Calculated properties

Sc2RuPd (space group Fm-3m), constrained to the Sc2RuNi lattice by r2SCAN → ⟨dNN⟩ 2.749 Å, average distance from the Pd site to its 8 nearest neighbors 2.749 Å
Zr3GeO8 (space group I-42m), under +1.2% shear between [001] and [110] by HSE06 → ⟨dNN⟩ 1.938 Å, smallest first-neighbour distance of germanium 1.771 Å, distance from Ge to its farthest first-shell neighbor 1.772 Å
KO3Br (space group P21/m), on the lattice of KO3Cl by PBEsol → ⟨dNN⟩ 1.882 Å, average distance from the Br site to its 3 nearest neighbors 1.673 Å
C14 TaCo2, under uniaxial strain of +4.5% in the [11-20] direction, other dimensions fixed by r2SCAN → ⟨dNN⟩ 2.499 Å, smallest first-neighbour distance of cobalt 2.371 Å, distance from Co to its farthest first-shell neighbor 2.464 Å
PbMg2Cl6 (space group P-31m), under +1.12% shear between [1-100] and [11-20] by HSE06 → ⟨dNN⟩ 2.547 Å, smallest first-neighbour distance of magnesium 2.499 Å, distance from Mg to its farthest first-shell neighbor 2.509 Å
MnTiVSe4 (space group Cm), ↑↓↑↓ spin order by PBEsol → ⟨dNN⟩ 2.492 Å
Na2FeC5N6H4O3 (space group Pnnm), -3% biaxial strain in (001), no Poisson relaxation by PBEsol → ⟨dNN⟩ 1.253 Å, smallest first-neighbour distance of sodium 2.413 Å, distance from Na to its farthest first-shell neighbor 2.479 Å
MnCo3Fe2Ni2 (space group P-4m2), on the lattice of MnCo3Pt2Ni2 by PBEsol → ⟨dNN⟩ 2.516 Å, average distance from the Fe site to its 12 nearest neighbors 2.567 Å
La2Zr2O7 (lanthanum zirconium oxide) (space group C2/m), +3% biaxial strain in (001), no Poisson relaxation by HSE06 → ⟨dNN⟩ 2.081 Å, smallest first-neighbour distance of oxygen 1.989 Å, distance from O to its farthest first-shell neighbor 2.055 Å
CaLa2Ni4Ga2 (space group C2/m), +0.75% shear strain between [001] and [010] by r2SCAN → ⟨dNN⟩ 2.571 Å, smallest first-neighbour distance of gallium 2.374 Å, distance from Ga to its farthest first-shell neighbor 2.535 Å
BaMgAg2Nb2O8 (space group P-3), on the lattice of BaMgAg2As2O8 by r2SCAN → ⟨dNN⟩ 1.976 Å, average distance from the Nb site to its 4 nearest neighbors 1.841 Å
OsRuRh8 (space group P2/m), -3% biaxial strain in (100), no Poisson relaxation by r2SCAN → ⟨dNN⟩ 2.601 Å, smallest first-neighbour distance of osmium 2.601 Å, distance from Os to its farthest first-shell neighbor 2.664 Å
Ru2FeAl (space group Fm-3m), moments aligned ↑↑↓↓ by PBEsol → ⟨dNN⟩ 2.554 Å
Co2AgCu3 (space group P4/mmm), constrained to the Pt2AgCu3 lattice by r2SCAN → ⟨dNN⟩ 2.596 Å, average distance from the Co site to its 12 nearest neighbors 2.639 Å
Ta3CrAl2C2 (space group P3m1), +3% biaxial strain in the (0001) plane, other dimensions held by r2SCAN → ⟨dNN⟩ 2.306 Å, smallest first-neighbour distance of chromium 2.030 Å, distance from Cr to its farthest first-shell neighbor 2.030 Å
TiTa2C (space group Cmmm), on the lattice of ZrTa2C by r2SCAN → ⟨dNN⟩ 2.208 Å, average distance from the Ti site to its 2 nearest neighbors 2.419 Å